Simulation summary

When Y8ZnIn3 (P63mc) is calculated with r²SCAN, the net magnetization is 0.2 μ_B/atom.